{"formula": "loss of one H from adsorbed SiH3OC(CH3)(CHC(CH3)(O)) to adsorbed SiH2OC(CH3)(CHC(CH3)(O)) plus adsorbed H on Ni/Si-terminated NiSi(010) in the b < a < c setting", "xc": "optB88-vdW//rev-vdW-DF2", "remark": "not checked against measurements; a lower, chelated state may have been missed", "energy change of the surface reaction, each species adsorbed on its own [eV]": -0.66}
{"formula": "the reaction HCHO* → CH2* + O* on Ru(0001) precovered with 3.1 Me-amd per nm²", "case": "1.59 nm² cell, Me-amd: N,N'-dimethylacetamidinate", "xc": "RPBE//rev-vdW-DF2", "remark": "not checked against measurements", "energy change of the surface reaction, each species adsorbed on its own [eV]": -1.06}
{"formula": "the reaction COH* → CO* + H* on Al/Ru-terminated RuAl(110)", "xc": "optB88-vdW//rev-vdW-DF2", "remark": "not checked against measurements", "energy change of the surface reaction, each species adsorbed on its own [eV]": -1.13}
{"formula": "the reaction Rh(chd)* → Rh(cyclo[CH2CHCHCHCHCH])* + H* on Rh(100)", "case": "chd: 1,3-cyclohexadiene", "xc": "optB88-vdW//rev-vdW-DF2", "remark": "this method puts whole depositions too far uphill; a bond is so stretched that an adsorbate may be little more than its pieces", "energy change of the surface reaction, each species adsorbed on its own [eV]": -0.49}
{"formula": "adsorbate-free NiO(100)", "case": "ligand transfer O* + CCl4 → O-CCl3* + Cl*, which hands Cl to a top Ni atom (originally bonded to 5 O), lateral cell area of 1.38 nm²", "xc": "HSE06-D3(BJ)//r2SCAN+rVV10", "remark": "not checked against measurements; other bonds change too", "energy of the product relative to the separated reactants [eV]": -0.33}
{"formula": "Si0.5Ge0.5(100)-(2×1), with one F on each dimer atom", "case": "etch step H(g) → H (on the site's neighbour Ge), with the surface's Ge-Ge parted (the first reaction of H• near the Ge-Ge back bond of (*Ge)(*Si)(*SiF)GeF), near the site: one Ge that starts bonded to Si at 2.37, Ge at 2.43, Ge at 2.45 and Ge at 2.45 Å, 1.22 nm² cell", "xc": "r2SCAN+rVV10", "remark": "not checked against measurements; one random arrangement of the alloy", "energy change on forming the product from the separated reactants [eV]": -1.09}
{"formula": "surface reaction Ni(CH2CHCH2)2(ads) + O(ads) → Ni(CH2CHCH2)(ads) + CH2CHCH2O(ads) on Ni(111)", "xc": "RPBE//rev-vdW-DF2", "remark": "this method puts whole depositions too far uphill", "energy change of the surface reaction, each species adsorbed on its own [eV]": 0.03}
{"formula": "the reaction Mo(PhEt)2* + O* → Mo(cyclo[C(CHCH3)CHCHCHCHCH])(PhEt)* + OH* on Mo(111)", "case": "PhEt: ethylbenzene", "xc": "r2SCAN+rVV10//rev-vdW-DF2", "remark": "this method puts whole depositions too far uphill; an adsorbate's ring lies on the surface, and has nearly left its metal", "energy change of the surface reaction, each species adsorbed on its own [eV]": -3.04}
{"formula": "reaction SiH3Cl* → SiH2Cl* + H* on Si-terminated IrSi(011) (axes b < a < c) precovered with 4.4 PF3 per nm²", "case": "simulation cell of 1.57 nm² in the surface plane", "xc": "optB88-vdW//rev-vdW-DF2", "remark": "not checked against measurements", "energy change of the surface reaction, each species adsorbed on its own [eV]": -0.47}
{"formula": "surface reaction SiCl2F_ads → SiClF_ads + Cl_ads on Ti5Si3(0001), Si/Ti termination", "xc": "optB88-vdW//rev-vdW-DF2", "remark": "not checked against measurements; the program warned about an electronic state", "energy change of the surface reaction, each species adsorbed on its own [eV]": -1.39}
{"formula": "the reaction MoP(PF3)2* → Mo(PF3)2* + P* on Mo/N-terminated β-Mo2N(001)", "xc": "r2SCAN+rVV10//rev-vdW-DF2", "remark": "this method puts whole depositions too far uphill", "energy change of the surface reaction, each species adsorbed on its own [eV]": -0.36}
{"formula": "a-La2Si2O7", "case": "reaction Si-O + NH3 → Si-NH2 + H-O of one molecule with one Si-O bond, single typical site, bond length 1.71 Å, target Si coordination: 4 O, leaving O coordination: 2 Si and 1 La, angles to the bond at O: 88°, 127°", "xc": "PBE0-D3(BJ) on r2SCAN+rVV10 geometries", "remark": "the same calculation in r2SCAN+rVV10 missed its lab check on reaction energies; a learned potential made the glass; other bonds change too; the search is unsure in glasses with a metal; includes a lasting rearrangement of the glass", "energy change on reaction, starting from the free gas and the gas-free glass (negative when favoured) [eV]": 1.35}